ZnMgGe (space group P63/mmc); OFR2; calculated energy band gap: 0.00 eV
C16H8F6O6S2 (space group P-1), under 1 GPa; N12; calculated energy band gap: 1.92 eV
AlGaBP3 (space group Cm), constrained to the GaAlBAs3 lattice; PBEsol; calculated energy band gap: 0.90 eV
Au5Mo (space group P2/m), (001)-plane biaxial strain: -1.6%; HISS; calculated energy band gap: 0.00 eV
MgPb3Se2Te2 (space group Cmm2); GW (G0W0 from HSE06); calculated energy band gap: 1.25 eV
Hg2Pb3SnS6 (space group P3m1); MS1; calculated energy band gap: 0.19 eV
CuSnBaSe3 (space group P21/m), (010)-plane biaxial strain: +2%; BEEF-vdW; calculated energy band gap: 0.00 eV
silicon (space group Pm-3m), (001)-plane biaxial strain: +0.75%; r2SCAN; calculated energy band gap: 0.00 eV [lab value: unstrained Si (phase not stated): band gap = 1.12 eV (near room temperature)]
InPd6V (space group P4/mmm); r2SCAN+rVV10; calculated energy band gap: 0.00 eV
MoMg2O5 (space group C2); HSE06; calculated energy band gap: 3.86 eV
Cu2USr2S5 (space group C2/m), under uniaxial strain of +3% in the [001] direction; HSE06; calculated energy band gap: 1.49 eV
Bi3SbS2Te4 (space group R3m); MGGAC; calculated energy band gap: 1.14 eV